Calculated properties

Formula & Case & Functional & Remark & Result \\
\hline
N$_{2}$H$_{4}$* dissociation to NH$_{2}$NH* + H* on N(CH$_{3}$)$_{2}$/Mo(321) with 3.6 N(CH$_{3}$)$_{2}$ species/nm² & A = 1.11 nm² & harmonic transition-state theory on optB88-vdW//rev-vdW-DF2 & the same calculation in rev-vdW-DF2 missed its lab check on clean surfaces' barriers & log₁₀ of the forward rate constant k$_{f}$ (s⁻¹) at 200 °C 8.9; log₁₀ of the forward rate constant k$_{f}$ (s⁻¹) at 300 °C 9.6; log₁₀ of the forward rate constant k$_{f}$ (s⁻¹) at 400 °C 10.1; log10 of the reverse rate constant in s⁻¹ at 300 °C, per site at unit coverages -3.6 \\
CH$_{3}$CH(CH$_{3}$)OH* → CH$_{3}$CH(CH$_{3}$)O* + H* step on iridium(111) carrying 2.5 preadsorbed N,N'-dimethylacetamidinate (Me-amd) ligands per nm² & 1.61 nm² cell, Me-amd: N,N'-dimethylacetamidinate & harmonic transition-state theory on optB88-vdW//rev-vdW-DF2 & the same calculation in rev-vdW-DF2 missed its lab check on clean surfaces' barriers; may be too fast, as any rise to the separated fragments isn't counted & log₁₀ of the forward rate constant k$_{f}$ (s⁻¹) at 200 °C 5.6; log₁₀ of the forward rate constant k$_{f}$ (s⁻¹) at 300 °C 6.7; log₁₀ of the forward rate constant k$_{f}$ (s⁻¹) at 400 °C 7.4 \\